TaNbSi in #156 by PBEsol → E$_f$ -0.05 eV/atom